compound, case, functional, remark, result
"non-crystalline Al₂O₃ with OH, rearranged, then with added HF at an areal density of 1.8 nm⁻²", "recoil ejection of AlF2 from the surface, AlF₂ recoiling as a unit along the outward normal, bound to the surface by 2 Al–O bonds, its Al initially 1.68 Å below the uppermost atom, 1.11 nm² supercell at 0 K", PBEsol on r2SCAN geometries, not checked against measurements; a learned potential made the glass, frozen-geometry removal energy E_rem of neutral AlF₂ 7.90 eV
"monoclinic HfO₂(1̄11) after chlorination, with terminal and bridging Cl densities of 2.3 and 6.9 per nm²", "recoil ejection of HfCl from the surface, kick along the outward surface normal applied to HfCl as a unit, bridging ligands included, 6 Hf-O, 1 Hf-Cl and 1 Cl-Hf surface bonds, Hf 2.88 Å beneath the topmost atom, 1.31 nm² supercell, T = 0 K", RPBE on r2SCAN geometries, not checked against measurements, frozen-geometry removal energy E_rem of neutral HfCl 17.59 eV
"initially bare Al(111), then modified (added F: 7.3 per nm²)", "recoil ejection of AlF from the surface, kick along the outward normal to the group AlF as a whole, which has 3 Al-F bonds to the surface and whose Al lies 1.58 Å below the highest atom, 0.83 nm² cell at 0 K", r²SCAN, this method missed its lab check on differences between elements' cohesive energies, frozen-geometry removal energy E_rem of neutral AlF 6.84 eV